At the r²SCAN-D4//ωB97X-D3(BJ) (ωB97X-V for some structures) level, gas-phase ligand exchange between WH$_2$(O)F$_2$ and SiH$_4$ to form WH$_3$(O)F and SiH$_3$F (remark: not checked against measurements) shows a ΔH‡(298 K) relative to separated reactants on the singlet surface of 35.6 kJ mol⁻¹. According to r²SCAN on r²SCAN+rVV10 geometries, the reaction Si-O + HBr → Si-Br + H-O of one molecule with one Si-O bond in amorphous SiO$_2$ network averaging 1/6 OH group per Si atom (model stoichiometry Si$_{36}$O$_{75}$H$_6$) (attack on the Si of an SiO4 unit at one 1.63 Å bond chosen for a low saddle point, leaving O shared by 2 Si with a bridging angle of 136°) (remark: barely checked against measurements; the glass is a bond-switching model; probably about 0.2 eV too low, to judge by coupled cluster on molecules) has a transition state energy E$_{TS}$ (referenced to the free gas and pristine glass) of 0.99 eV and an activation barrier ΔE‡ referenced to the molecule's most stable precursor state at the bond of 0.92 eV. At the LAK on r²SCAN geometries level, an O atom (bonded to 3 In; to 3 In and 1 Ga without the defect; 2.46 Å from the defect) at an O vacancy (charge +2; the missing O was bonded to 4 In; nearest metals In at 2.5 Å, In at 2.6 Å, In at 2.7 Å, In at 2.8 Å and Ga at 2.9 Å) in a-InGaO (In:Ga = 3:1) (remark: such values missed their lab check; a learned potential made the glass) shows a ¹⁷O NMR quadrupolar coupling parameter C_Q of 5.01 MHz. According to RPBE, As on the Si site at the tetragonal MoSi$_2$(110)/N-terminated wurtzite AlN(000$\bar{1}$) coincidence interface (one solute per 0.71 nm² of interface, lattice-matched at 4:9 surface cells with a 0.1° twist, mismatch strain of -2.8% and -3.1% taken up by AlN) (remark: the same calculation in r2SCAN missed its lab check; an idealized interface, with no sites tried inside the AlN; the conductor would break within itself first; the fracture surfaces are metastable; includes a transfer of charge that parted faces wouldn't have) has a free-surface minus interface segregation energy per solute atom (Rice-Wang, negative = embrittling), with the solute on the AlN fracture surface of -3.12 eV. At the transition-state theory on r²SCAN+rVV10 level, the reaction Si-N + HBr → Si-Br + H-N of one molecule with one Si-N bond in amorphous SiOCN with 11% H (modelled as Si40O40N18C10H14) (at one 1.74 Å bond picked as typical, with the attacked Si bonded to 3 O and 1 N, and the leaving N to 1 H and 2 Si at angles of 107° and 139° to the bond) (remark: not checked against measurements; the glass is a bond-switching model; the attacked bond doesn't fully break; no tunnelling or back reaction) shows a decadic logarithm of the kinetic prefactor in s⁻¹ with the zero-point vibrational term at 900 °C of 12.1. According to r²SCAN on HSE06 geometries, the (W$_\text{In}$ + F$_\text{i}$) complex in InGaZnO$_4$ (space group P2/m) (Ga and Zn ordered in rows, charge +1, spin 1/2, on the In site with 6 O at a mean 2.19 Å, about Cs symmetry, nucleus: Zn with 4 O at 1.96 to 2.05 Å, 3.52 Å from the atom with the most spin, mean of 2 alike) (remark: sensitive to the k-mesh; the isotropic part lacks core polarization) has a ⁶⁷Zn Fermi contact parameter a of 1.95 MHz and an axial component (A∥ − A$_{iso}$)/2 of the ⁶⁷Zn hyperfine tensor of 0.14 MHz. At the optB88-vdW//rev-vdW-DF2 level, the surface step AlI$_2$* + NiCl$_2$* → AlClI$_2$* + NiCl* on the aluminum-terminated (10$\bar{1}$1) face of Ni$_2$Al$_3$ (remark: the same calculation in rev-vdW-DF2 missed its lab check; close to its periodic image, so may depend on the cell's size; the barrier may be far too high, as the top wasn't joined to the reactant; no saddle, as the path falls straight to the products) shows a top of the proposed energy profile, referenced to the individually adsorbed reactants of 0.53 eV. According to PBEsol + defect scattering theory, interstitial O next to a vacancy of Mo in Al8Mo3 (space group C2/m) (vacancy on the 2a Mo site, cell with β = 101°) (remark: not checked against measurements; only the initial slope, as a whole at.% may add far less) has an orientationally averaged specific residual resistivity (dilute limit) of 326 μΩ cm per at.%. At the DD-PBE0 on HSE06 geometries level, the (Sc$_\text{Al}$ + N$_\text{i}$) complex in wurtzite AlN (charge +2, spin 1/2, about Cs symmetry, nucleus: N with 3 Al at 1.86 to 1.91 Å and 1 Sc at 2.02 Å, 2.8 Å from the atom with the most spin, mean of 2 alike) shows a ¹⁴N Fermi contact hyperfine constant of 1.59 MHz, a ¹⁴N anisotropic hyperfine constant b (A∥ = a + 2b) of 1.11 MHz, a C$_Q$(¹⁴N) of -1.08 MHz and a ∫(ρ↑ − ρ↓) dV over the atom's Voronoi cell of 0.017 electrons. At the r²SCAN ΔSCF level, Sn on Hf's site next to Zr on Hf's site in monoclinic HfO2 (space group P21/c) (charge 0, atom: Sn with 7 O at 2.04 to 2.39 Å, part of the defect) (remark: such values missed their lab check, which had only other elements) shows a Sn 3d core-level shift with respect to Sn_Hf in the 0 charge state of 0.00 eV, an initial-state term of ΔE$_B$(Sn 3d) (reference: Sn on the Hf site, defect charge 0) of 0.01 eV and a final-state screening term in ΔE$_B$(Sn 3d) relative to Sn_Hf(q = 0) of -0.01 eV. According to r²SCAN ΔSCF on r²SCAN+rVV10 geometries, a surface Pt atom (bonded to 9 Pt, and to C of the adsorbate; 0.2 Å above the adsorbate-free surface's top heavy atom) beside the adsorbed product of the step AlMe2* → AlMe* + Me* (earlier: AlMe3 monomer dissociates at its bond to Me) on clean Pt(111) surface (0.94 nm⁻² coverage) (remark: its lab check passed, but had no case like this; one Me had left the Al atom beforehand, which the equation doesn't show; the program warned about the relaxation's electronic state; the product may have lower forms) has a BE(Pt 4f7/2) relative to the Fermi edge with single-line experimental calibration of 71.40 eV, a Pt 4f7/2 binding energy shift relative to the substrate peak of 0.34 eV, a Pt 4f7/2 BE shift from the substrate line (initial-state part only) of -0.10 eV and a Pt 4f7/2 core-level shift from the substrate line (final-state part only) of 0.44 eV. At the PBEsol ΔSCF on r²SCAN+rVV10 geometries level, an O atom (bonded to 3 Al of the surface) of reacted H2O2 (split into H2O (on Al) and O (on Al)) on bare Al(111) (coverage 0.91 per nm²) (remark: its lab check passed, but had no case like this; other products may be lower) shows a BE(O 1s) relative to the Fermi edge with single-line experimental calibration of 531.17 eV. According to harmonic transition-state theory on r²SCAN+rVV10//rev-vdW-DF2, H$_2$O* → OH* + H* on Ru(0001) with 3.1 Me-amd per nm² (1.59 nm² cell, Me-amd: N,N'-dimethylacetamidinate) (remark: the same calculation in rev-vdW-DF2 missed its lab check on clean surfaces' barriers; any barrier to entering the layer is left out) has a base-10 logarithm of the reaction probability per incident gas molecule at 300 °C, if not blocked by the layer of -1.4. At the r2SCAN level, Au impurity in the Σ5 (001) twist GB of bcc Mo (0.99 nm² per solute atom) (remark: not checked against measurements) shows a surface segregation energy from a substitutional site in bulk Mo, solute left at its as-cleaved site (negative if bound) of -2.51 eV. At the PBEsol ΔSCF on r²SCAN geometries level, a Ti atom (bonded to 1 H at 1.96 Å, 1 O at 2.04 Å, 1 C at 2.12 Å and 3 Al at 2.73 to 3.21 Å; bonded to the added H; in the electrode's outer plane) at interstitial H (0.9 Å outside the electrode's outer plane) in a stack of Ti$_3$AlC(001)/a-HfO$_2$/Ti$_3$AlC(001) stack (remark: atoms' shifts narrowly missed their lab check; one small model of the interface; the stack's own moments are left out) shows a Ti 2p3/2 XPS peak position in binding energy (E$_F$ = 0, calibrated to one measured peak) of 455.02 eV, a Ti 2p core-level shift (CLS) referenced to the mean binding energy within the electrode in the absence of the defect of 0.40 eV, an initial-state Ti 2p CLS vs. the mean electrode-interior line without the defect of 0.58 eV and a Ti 2p CLS, final-state part (ref. electrode interior mean, no defect) of -0.18 eV. At the RPBE level, interstitial F at the Al-terminated θ-CuAl$_2$(001)/Ta-terminated WC-type TaN(0001) coincidence interface (one solute per 1.08 nm² of interface, lattice-matched at 3:15 surface cells with a 15° twist, mismatch strain of 0.1% and -3.7% taken up by TaN) (remark: the same calculation in r2SCAN missed its lab check; an idealized interface, with no sites tried inside the TaN; the conductor would break within itself first; the fracture surfaces are metastable) shows a free-surface minus interface segregation energy per solute atom (Rice-Wang, negative = embrittling), with the solute on the CuAl$_2$ fracture surface of -1.04 eV. At the harmonic transition-state theory on rev-vdW-DF2 level, loss of the acetylacetonate ligand from Rh(acac)(CO)$_2$* to give Rh(CO)$_2$* + acac* on Rh(211) bearing 11.2 preadsorbed B per nm² (1.78 nm² cell, acac: acetylacetonate) (remark: this method missed its lab check on clean surfaces' barriers; no saddle, and the path may rise further; may be too fast, as any rise to the separated fragments isn't counted) shows a log10 of the reaction probability per incident gas molecule at 300 °C of 0.0. According to RPBE on rescaled r²SCAN geometries, a freestanding nanowire (growth direction [110], diameter 0.95 nm) of Al$_2$Sc (space group Fd$\bar{3}$m) (21 atoms/cell, cell formula Al$_{14}$Sc$_7$) (remark: not checked against measurements) has a per-atom excess energy E$_{exc}$ vs. bulk (0 K) of 0.634 eV per atom and an excess energy per unit nominal surface area at 0 K of 1.31 J/m². According to transition-state theory on rev-vdW-DF2 with r²SCAN+rVV10's prefactor, atomic P on a single SnS$_2$ sheet (1T polytype, isolated adatom) (remark: the same calculation in r2SCAN+rVV10 missed its lab check on barriers) has a jump rate per path along the easiest diffusion direction at 25 °C of 15000 s⁻¹, a jump rate per path along the easiest diffusion direction at 100 °C of 890000 s⁻¹, a jump rate per path along the easiest diffusion direction at 250 °C of 9.5e+07 s⁻¹ and a jump rate per path along the easiest diffusion direction at 400 °C of 1.3e+09 s⁻¹. According to one-shot HSE06 on r²SCAN+rVV10 orbitals and geometries, a Pca2_1 HfO$_2$ (100) slab in vacuum (6 cation layers) (c-axis polarization, clean 1×2 cell, 1 substitutional Nb on Hf and 1 substitutional N on O per 51 Å² cell, dopants in the second layer of cations) (remark: not checked against measurements; the doped film is only metastable; the k-mesh can miss a band edge) has an ionisation potential of the dopant-side surface of 8.29 eV, an ionisation energy of the far face of 8.45 eV, an electron affinity χ on the dopant side of 3.57 eV, an electron affinity of the far surface of 3.73 eV and a computed electronic band gap (counting any surface states) of 4.7 eV. At the HSE06 level, H$_\text{i}$ in B3 AlP (defect charge of -1) (remark: rough, as an atom is too loosely held to be harmonic) shows a stretching force constant between hydrogen and each of its 2 nearest aluminum atoms of 0.0 eV/Å², a spring constant for stretching between hydrogen and the 3rd to 4th closest aluminum atoms of -0.9 eV/Å², a spring constant for stretching between hydrogen and the closest phosphorus atom of 1.7 eV/Å², a radial force constant k$_r$ between H and each of the 2nd to 5th closest neighbouring P atoms of 1.2 eV/Å² and a spring constant along the line from hydrogen to the 6th closest phosphorus atom of 0.8 eV/Å². According to HSE06-D3(BJ)//r²SCAN+rVV10, the reaction Ga(CH3)3(g) + H* → Ga(CH3)2* + CH4(g) (exchange with a surface group; the two bonds swap partners) at a surface Ge atom on Ge(110) surface with H termination (A = 1.36 nm² per surface cell) (remark: not checked against measurements) has a surface reaction barrier from the adsorbed reactant, E$_{act}$ of 1.10 eV, a relative energy of the transition state (zero = separated reactants) of 0.56 eV, a backward barrier from the adsorbed products of 1.92 eV and an overall energy barrier including desorption (largest rise from any state to a later one) of 1.10 eV. At the rev-vdW-DF2 level, an ordered monolayer of the amine C4H11N (R-NH2 → RNH2*, R = butyl) on bare tetragonal SrTiO3(001), SrO-ended (coverage 4.95 molecules nm⁻², 3 per surface cell) (remark: this kind of calculation missed its lab check; such changes were mostly too negative) shows a work function change upon coating (vacuum level shift, no band bending) of -0.31 eV. At the HSE06 level, the (Ga$_\text{Zr}$ + N$_\text{O}$) complex in monoclinic ZrO$_2$ (space group P2$_1$/c) (charge +1, spin 1/2, on the O site with 3 Zr at a mean 2.09 Å, about C1 symmetry, nucleus: Zr with 7 O at 2.01 to 2.38 Å and 1 N at 2.95 Å, 2.95 Å from the atom with the most spin) (remark: this charge is never the stable one; the isotropic part lacks core polarization) shows a Zr-91 spin-dipolar hyperfine constant A$_{dip}$ (A∥ = A$_{iso}$ + 2A_dip) of -1.70 MHz. According to r²SCAN on HSE06 geometries, the (C$_\text{Si}$ + N$_\text{C}$) complex in 4H-SiC (4H polytype, charge 0, spin 1/2, on the hexagonal site of C and the quasi-cubic site of Si, about Cs symmetry, nucleus: Si with 4 C at 1.88 to 1.94 Å, 3.05 Å from the atom with the most spin, mean of 2 alike) (remark: the isotropic part lacks core polarization) has an isotropic hyperfine interaction with the ²⁹Si nucleus of -21.4 MHz and a ²⁹Si anisotropic hyperfine parameter b (with A∥ = a + 2b) of -2.07 MHz. At the r²SCAN+rVV10 level, Pca2_1 HfO$_2$:Mg with 3.12% Mg on the cation sublattice and 1.56% compensating plus 1.56% uncompensated V_O on the O sublattice (fully relaxed, single Hf$_{31}$MgO$_{62}$ SQS) shows a mean Mg charge state from Bader partitioning, positive for electron loss of 1.77 e, a mean Hf charge state from Bader partitioning, positive for electron loss of 2.69 e and a mean O charge state from Bader partitioning, positive for electron loss of -1.37 e. At the DD-PBE0 on HSE06 geometries level, Ni$_\text{Sn}$ in rutile SnO$_2$ (space group P4$_2$/mnm) (charge -2, spin 1, about D2h symmetry, nucleus: O with 3 Sn at 2.04 to 2.09 Å, 4.69 Å from the atom with the most spin, mean of 2 alike) shows a ¹⁷O A$_{iso}$ of -3.49 MHz, an A$_{dip}$(¹⁷O) (A∥ = A$_{iso}$ + 2A_dip) of -0.36 MHz, an oxygen-17 quadrupole coupling constant (QCC) of 6.37 MHz and a ∫(ρ↑ − ρ↓) dV over the atom's Voronoi cell of 0.004 electrons. At the PBEsol on HSE06 geometries level, the (Mo$_\text{In}$ + N$_\text{O}$) complex in c-In$_2$O$_3$ (+1 charge state, spin-1/2, at the In site with 6 O neighbors at an average distance of 2.19 Å, near-C1 symmetry) (remark: not a gapped ground state in this method) shows a sum of In atomic spin populations of 0.13 electrons, a sum of Mo atomic spin populations of 0.61 electrons, a sum of N atomic spin populations of -0.03 electrons and a sum of O atomic spin populations of 0.29 electrons. According to DD-PBE0, oxygen vacancy (V_O) in amorphous indium magnesium oxide with In:Mg = 5:1 (per-site values, averaged) (remark: a learned potential made the glass; not checked against measurements; only 6 of 24 sites gave a value; in r2SCAN it would probably ionise first at most sites; a larger cell would probably lower r2SCAN's barrier at most sites) has a minimum single-hop barrier for vacancy migration, q = 0 of 1.60 eV. According to HSE06, a Si atom (bonded to 1 F at 1.57 Å and 3 O at 1.61 to 1.64 Å; bonded to the added F; 5.8 Å into the amorphous SiO2 from the other interface) at an O vacancy with added 2 F (charge 0; 5.3 Å into the amorphous SiO2 from the interface) in a stack of a-SiO$_2$ on a-InGaZnO$_4$ (model 2) (remark: one small model of the interface) has a net charge on Si from ground-state IAO population analysis of 1.90 e. According to TASK on r²SCAN geometries, 3C-SiC:Se (F-43m, [Se] = 3.0×10²¹ cm⁻³, 6.25% of C sites) (regularly spaced neutral dopants, constrained to the pristine r2SCAN cell, no SO coupling) (remark: not checked against measurements) has a Fermi level relative to the conduction band minimum of the undoped host at the same electron concentration with a jellium background of 1.538 eV. At the HSE06 on r²SCAN geometries level, a single interstitial Co atom in a-La$_2$O$_3$ (q = +1, mean over supercells) (remark: not checked against measurements; a learned potential made the glass; the glass settles at the lowest site, which raises the barrier; a lower path may be missing) shows a barrier to diffuse 10 Å from its lowest-energy site of 2.87 eV.